Task: estimate the HSE06 ΔSCF on r2SCAN+rVV10 geometries result for a C atom (in C3H9Si; bonded to 3 H and Si; one of 2 alike) of reacted SiMe4 (split into C3H9Si (on Al and N) and CH3 (on Al)) on pristine AlN (10-10) facet (coverage 1.08 per nm²) (remark: its lab check passed, but had no case like this; other products may be lower).
Answer: BE(C 1s) relative to E_vac of the surface prior to adsorption (single-line experimental calibration) 288.99 eV

Q: What does rev-vdW-DF2 give for CH₂NC/RhAl(110) with mixed Al/Rh termination?
A: The q_Bader(ads) is -0.53 e, the ΔΦ_ads at an area of 1.01 nm² per adsorbate is -0.27 eV and the harmonic ν_max of the adsorbate is 3017 cm⁻¹.

Task: estimate the r2SCAN meta-GGA result for an O atom (bonded to 4 In and 1 Ga; to 3 In and 1 Ga without the defect; 2.93 Å from the defect) at interstitial H (charge -1; as H on metal; nearest metals In at 1.8 Å, Ga at 1.8 Å, In at 3.1 Å, Ga at 3.1 Å and In at 3.4 Å) in amorphous In-Ga-Zn-O (In:Ga:Zn = 3:1:1) (remark: such values missed their lab check; a learned potential made the glass; usually not the lowest form at this charge).
Answer: C_Q(¹⁷O) 0.78 MHz and asymmetry parameter of the nuclear quadrupole interaction 0.73

Q: What does PBEsol with a finer k-mesh on r2SCAN+rVV10 geometries give for a shorted capacitor of polar (Pca21) Hf0.5Zr0.5O2 (001) between Mo(110) electrodes (8 cation planes thick, ordered alloy, bcc Mo strained to fit the film, abrupt single-domain model, polarization counted from cubic fluorite, with 1/6 O added for each outermost cation at its top interface) (remark: not checked against measurements)?
A: The ΔE (Pup state minus P_down state) is -0.05 J m-2.

Task: estimate the HSE06 (partly with r2SCAN force constants) + T-matrix and Boltzmann transport result for Fe(Ga) in ZnInGaO₄ [R3m] (ordered model, neutral, 5 unpaired electrons, 1e20 defects/cm³) (remark: the same calculation in r2SCAN missed its lab check; leaves out scattering by the defect's spin or reorientation; the real, disordered material conducts heat much less well).
Answer: average inverse relaxation time for phonon-defect scattering at 0.5 THz (mass term only) 0.00021 ns⁻¹, average inverse relaxation time for phonon-defect scattering at 1 THz (mass term only) 0.0032 ns⁻¹, average inverse relaxation time for phonon-defect scattering at 1.5 THz (mass term only) 0.017 ns⁻¹, average inverse relaxation time for phonon-defect scattering at 2 THz (mass term only) 0.050 ns⁻¹, average inverse relaxation time for phonon-defect scattering at 3 THz (mass term only) 0.082 ns⁻¹ and average inverse relaxation time for phonon-defect scattering at 4 THz (mass term only) 0.56 ns⁻¹

Q: What does ωB97M-V//ωB97X-D3(BJ) give for the MoS + O channel of gas-phase MoOS dissociation (remark: not checked against measurements)?
A: The bond cleavage energy at 0 K is 6.16 eV.

Q: What does transition-state theory on optB88-vdW//r2SCAN+rVV10 (no better than guessing on published processes) give for the initial uptake of AsH3 with no inhibitor on bare Si(100), with buckled dimers (p(2×2)) versus dried amorphous SiO2, with strained, exposed Si and 1.4 free OH per nm² (precursor at 10 Pa) (remark: r2SCAN+rVV10 missed its lab check on sticking probabilities; first steps on ideal surfaces, not a film's selectivity; one patch of a glass that a learned potential made; the limits are for a further step that takes 1 s or no time; the slab has a lower form; this approach missed its lab check on selectivity)?
A: The lower limit of log10 of the uptake-rate selectivity for bare Si over dried SiO₂ at 500 °C is 4.3, the lower limit of log10 of the uptake-rate selectivity for bare Si over dried SiO₂ at 600 °C is 2.3, the log10 uptake rate ratio (bare Si over dried SiO₂, 500 °C, upper bound) is 8.1 and the log10 uptake rate ratio (bare Si over dried SiO₂, 600 °C, upper bound) is 8.7.

Task: estimate the transition-state theory on HSE06-D3(BJ)//r2SCAN+rVV10 result for tetrakis(dimethylamido)hafnium adsorbed on a full inhibitor layer of aniline (bound by aniline + OH* → C6H6N* + H2O; 4.2 per nm²) on Cu₂O(100) model of the Cu native oxide, with 5.6 bridging OH sites per nm² (1.43 nm² cell, gas at 10 Pa) (remark: not checked against measurements; with estimated vibrations).
Answer: base-10 logarithm of the equilibrium fractional coverage of the intact adsorbate at 250 °C, without reactions -8.8

Q: What does a collision-limit estimate on r2SCAN-D4//PBE0-D3(BJ) give for the gas-phase reaction GeH4 → GeH3 + H (remark: not checked against measurements)?
A: The log10 k∞ (s⁻¹), upper bound, 200 °C is -20.6, the log10 k∞ (s⁻¹), upper bound, 300 °C is -14.0 and the log10 k∞ (s⁻¹), upper bound, 400 °C is -9.3.

Q: What does r2SCAN meta-GGA give for Ir on Hf's site in HfO2 [Pca21]?
A: The distance between Ir and its nearest neighbor O in the -3 charge state is 2.01 Å and the Ir displacement from the ideal lattice site, charge state -3 is 0.99 Å.

Task: estimate the r2SCAN+rVV10//rev-vdW-DF2 result for Al(acac)(CH₃)₂ on the Al/Co-terminated CoAl(110) surface (acac: acetylacetonate) (remark: the same calculation in rev-vdW-DF2 missed its lab check on binding energies; the slab's lower magnetic state isn't used).
Answer: harmonic free energy of adsorption at 10 Pa and 200 °C -0.78 eV, harmonic free energy of adsorption at 10 Pa and 300 °C -0.41 eV and harmonic free energy of adsorption at 10 Pa and 400 °C -0.06 eV

Q: What does DFT-LDA give for perovskite-phase CaHfO₃ (stress-free, space group Pnma, pseudocubic axes a ≤ b ≤ c) (remark: the same calculation in PBEsol on the r2SCAN+rVV10 structure missed its lab check)?
A: The ion-clamped dielectric constant in the a direction is 4.42, the ε∞ along b is 4.50 and the ε^∞_cc is 4.50.

Task: estimate the HSE06 (relaxed in HSE06) result for interstitial oxygen in amorphous gallium zinc oxide (Ga:Zn = 1:5) (mean over sites) (remark: a learned potential made the glass; not checked against measurements, and a related check on crystals missed).
Answer: (-/0) CTL below the CBM 0.79 eV, (2-/-) CTL below the CBM 1.51 eV, (2-/0) CTL above the VBM 1.40 eV, (-/0) CTL above the VBM 1.76 eV and (2-/-) CTL above the VBM 1.04 eV

Q: What does PBEsol ΔSCF on HSE06 geometries give for a Si atom (bonded to 3 N at 1.73 to 1.76 Å and 1 Si at 2.62 Å; 1.6 Å from the defect's centre; 4.0 Å into the amorphous Si3N4 from the interface at the metal face (0001) of Al0.25Ga0.75N) at an N vacancy (charge +1; 3.4 Å into the amorphous Si3N4 from the interface at the metal face (0001) of Al0.25Ga0.75N) in a stack of polar-oriented Al₀.₂₅Ga₀.₇₅N with Si₃N₄ overlayers (remark: atoms' shifts narrowly missed their lab check; one small model of the interface; the frozen core made Si's shifts 12% too large in test molecules)?
A: The Si 2p core-electron binding energy shift (ΔCEBE), zeroed at the interior average of the amorphous Si₃N₄ film without the defect is -0.03 eV, the Si 2p ΔBE (initial-state part, ref. mean BE inside a-Si₃N₄ without the defect) is 0.37 eV and the Si 2p final-state shift, referenced to the mean peak position in the interior of the pristine amorphous Si₃N₄ is -0.40 eV.

Q: What does r2SCAN meta-GGA give for an In atom (bonded to 5 O and 1 H; to 5 O without the defect; 2.03 Å from the defect) at interstitial H (charge -1; as H on metal; nearest metals In at 1.8 Å, In at 2.0 Å, In at 2.5 Å, In at 3.3 Å and In at 3.7 Å) in In₂O₃ in the amorphous phase (remark: such values missed their lab check, which had only other elements; a learned potential made the glass; usually not the lowest form at this charge)?
A: The nuclear quadrupole interaction constant C_Q(¹¹⁵In) is -156 MHz and the asymmetry parameter of the nuclear quadrupole interaction is 0.50.

Task: estimate the r2SCAN-D4//PBE0-D3(BJ) result for the gas-phase reaction Zn(OMe)2 + H2S → Zn(OMe)(SH) + MeOH (remark: not checked against measurements; the reactants first form a complex; the barrier from the reactants' complex may be much higher).
Answer: enthalpy of activation at 298 K (one step, relative to separated reactants) -33.9 kJ mol⁻¹

Task: estimate the transition-state theory on r2SCAN+rVV10 result for HfI4 adsorbed on a full inhibitor layer of ethanol (bound by EtOH → C2H5O* + ½ H2; 4.7 per nm²), less one molecule per cell, on pristine Cu(111) (1.48 nm² cell) (remark: not checked against measurements; the inhibitors move aside, over an unknown barrier; with estimated vibrations).
Answer: Arrhenius E_des for intact molecular desorption at 250 °C 3.60 eV, log10 of the frequency factor for molecular desorption in s⁻¹ at 250 °C 18.2, log10 of the first-order rate constant for molecular desorption in s⁻¹ at 150 °C -24.7, log10 of the first-order rate constant for molecular desorption in s⁻¹ at 250 °C -16.5 and log10 of the first-order rate constant for molecular desorption in s⁻¹ at 350 °C -10.9

Q: What does r2SCAN meta-GGA give for nitrogen incorporated in place of oxygen in the amorphous Ga₂O₃ network (at an O site originally bonded to Ga at 1.84 Å, Ga at 1.84 Å, Ga at 1.91 Å) (remark: a learned potential made the glass; not checked against measurements, and a related check on crystals missed; a single hole may be bound too weakly; one site in one model; may include the glass's own relaxation)?
A: The (0/+) CTL below the CBM is 2.25 eV, the (-/0) CTL below the CBM is 1.18 eV, the (0/+) CTL above the VBM is 0.20 eV and the (-/0) CTL above the VBM is 1.28 eV.

Task: estimate the transition-state theory on ωB97M-V//r2SCAN+rVV10 result for the reaction N-H* + SiMe3(NHSiMe3) → N-SiMe3* + SiMe3(NH2) (first ligand exchange) on β-phase Si₃N₄(0001) with surface group densities of 6.0 nm⁻² (NH₂) and 6.0 nm⁻² (NH) (1.50 nm² cell) (remark: r2SCAN+rVV10 missed its lab check on barriers).
Answer: log10[k(100 °C)/s⁻¹], starting from the adsorbed state -17.1, log10[k(200 °C)/s⁻¹], starting from the adsorbed state -11.1, log10[k(300 °C)/s⁻¹], starting from the adsorbed state -7.2 and log10[k(400 °C)/s⁻¹], starting from the adsorbed state -4.5

Task: estimate the transition-state theory on r2SCAN+rVV10 result for 1,3-dimethylimidazol-2-ylidene adsorbed on model SiOCH: methylated a-SiO₂, 2.8 Si-CH₃ nm⁻², 1.4 OH nm⁻² (1.45 nm² cell, gas at 10 Pa) (remark: not checked against measurements; one patch of a glass that a learned potential made; the slab may have a lower form).
Answer: base-10 logarithm of the equilibrium fractional coverage of the intact adsorbate at 250 °C, without reactions -2.1

Q: What does optB88-vdW on rev-vdW-DF2 geometries give for an ordered monolayer of the thiol C18H38S (R-SH → RS* + H*, R = octadecyl, H* on a surface anion) on adsorbate-free GaN(10-10) (4.06 molecules per nm², 2 per cell) (remark: this kind of calculation missed its lab check; such changes were mostly too negative)?
A: The WF shift vs. uncoated substrate (flat-band vacuum-level step) is -0.86 eV.

Q: What does r2SCAN meta-GGA give for an isolated Mo atom dissolved in borosilicate glass (B/Si = 4/15) (charge +3, mean over cells' lowest sites) (remark: the glass is a bond-switching model)?
A: The Bader partial charge of molybdenum is 1.98 e and the net spin moment is 3 Bohr magnetons.

Q: What does r2SCAN+rVV10 give for the band of the symmetric Si-Cl stretch of Cl bonded to Si (mixed with the motion of the slab's own bonds; Si-Si stretch of Si bonded to three Cl and Si; one mode per cell) at the reacting site after the step Si-H* + SiCl4 → Si-SiCl3* + HCl on H-passivated Si(100)-2×1 surface made up of H–Si–Si–H dimers (1.2 nm² cell) (remark: the product may have lower forms; less sure, as it couples to atoms that were held)?
A: The share of the assigned vibration in the band is 41 %.

Q: What does B2GP-PLYP-D3(BJ)//ωB97X-D3(BJ) give for the dissociative attachment process e + MnBr(CO)₂ → Br⁻ + Mn(CO)₂ in the gas phase (remark: not checked against measurements; spin-contaminated)?
A: The thermochemical threshold Eth(0 K) is 0.10 eV.

Q: What does HSE06 on r2SCAN geometries give for an O atom (neighbours Zn at 2.03 Å (which has 4 O), In at 2.18 Å (5 O), In at 2.19 Å (5 O), In at 2.21 Å (5 O); 2.37 Å from the defect) at an O vacancy holding two H (charge +1; as two H on metals; the missing O was bonded to 3 In and 1 Zn; nearest metals In at 2.0 Å, Zn at 2.1 Å, In at 2.3 Å, In at 2.5 Å and Zn at 3.6 Å) in amorphous In-Ga-Zn oxide (In:Ga:Zn = 2:1:2) (remark: a learned potential made the glass; the structure isn't a minimum in HSE06; this form is never the stable one in HSE06)?
A: The l = 0 component of the spin population in the atom's PAW augmentation sphere is 0.004 electrons and the np↑ − np↓ within the atomic PAW sphere is 0.080 electrons.

Q: What does r2SCAN ΔSCF give for an O atom (neighbours Ga at 1.82 Å (which has 4 O), In at 2.12 Å (6 O), Zn at 2.14 Å (5 O); 3.02 Å from the defect) at an O vacancy holding one H (charge +1; as H on metal; the missing O was bonded to 2 In and 1 Ga; nearest metals In at 2.1 Å, In at 2.1 Å, Ga at 2.8 Å, Zn at 3.7 Å and Ga at 3.9 Å) in amorphous In-Ga-Zn oxide (In:Ga:Zn = 2:1:1) (remark: not checked against measurements; a learned potential made the glass; includes a lasting rearrangement of the glass; without the cell's charged background, about 0.2 eV higher per unit of positive charge)?
A: The O 1s core-level binding energy shift relative to the O average in the defect-free film is -0.53 eV.

Q: What does scalar-relativistic LDA give for an isolated pair of neutral Ti and Sn atoms (lowest electronic state found, spin-unrestricted) (remark: unlike r2SCAN's)?
A: The number of unpaired electrons (nα − nβ) at r = 2 Å is 2 and the number of unpaired electrons (nα − nβ) at r = 2.2 Å is 0.00.

Q: What does harmonic transition-state theory on rev-vdW-DF2 give for the elementary step CCC(C)O* + * → CCCC* + O* on Ru(10-11) (remark: this method missed its lab check on barriers)?
A: The log10(k1/s⁻¹), forward step, T = 200 °C is -0.4, the log10(k1/s⁻¹), forward step, T = 300 °C is 1.8, the log10(k1/s⁻¹), forward step, T = 400 °C is 3.3 and the log10 of the backward rate constant in site⁻¹ s⁻¹ at 300 °C and unit coverages is -2.4.

Task: estimate the ωB97X-D3(BJ) result for gaseous SnH2(OH)2⁺ (doublet, cation of: dihydridodihydroxotin).
Answer: E_ZPE 1.102 eV, lowest harmonic frequency 294 cm⁻¹ and ω_max (harmonic) 3771 cm⁻¹

Q: What does r2SCAN+rVV10 give for SiH2(NMe2)2 adsorbed on bare α-Al2O3(0001) (coverage 0.73 per nm², intact) (remark: partly dissociated, with a bond stretched by over 18%; a bond of the surface opens)?
A: The shortest interfacial N-Al bond, adsorbate N to substrate Al is 1.87 Å, the shortest interfacial Si-O bond, adsorbate Si to substrate O is 1.74 Å, the largest Δd(Si-N) on adsorption is 0.327 Å, the largest Δd(C-N) on adsorption is 0.031 Å and the largest Δd(Si-H) on adsorption is -0.011 Å.

Task: estimate the ωB97M-V/SMD//B3LYP-D4 with no outer waters result for the C₄H₅NO₄ dianion in water (singlet; ligand, in any protonation state: L-aspartate).
Answer: intrinsic atomic orbital (IAO) charge of the most negative donor atom -0.79 e and q_IAO(most positive H) 0.290 e

Q: What does binary-encounter-Bethe (BEB) theory on Hartree-Fock orbitals with an ωB97M-V threshold give for gaseous GaF3(CO) (name: carbonyltrifluorogallium) (remark: not checked against measurements; its ionization threshold is unsure)?
A: The electron-impact total ionization cross section (TICS) at 200 eV is 7.25 Å², the electron-impact total ionization cross section (TICS) at 500 eV is 4.98 Å² and the electron-impact total ionization cross section (TICS) at 1000 eV is 3.25 Å².